Calculated properties

crystal & symmetry & system & method & result & measured \\
\hline
Co1 Pt2 & I4/mmm, no. 139 & (110)-oriented surface, 5.7 Å thick film & GAM & density of states within about 0.2 eV of the Fermi energy 1.408 states/eV per atom; spin polarization near EF -64.31 %; maximum site-projected spin moment 2.215 μ_B & - \\
Se1 Sr1 & P6₃/mmc, no. 194 & - & HSE06 & lattice parameter a 4.318 Å; cell parameter along the c axis 7.663 Å; D_calc 4.470 g/cc; mean nearest-neighbour (NN) spacing 3.144 Å; mean bond length at the Sr site for 6-fold coordination 3.144 Å & Se1 Sr1 (Fm-3m): density = 4.54 g/cm³ \\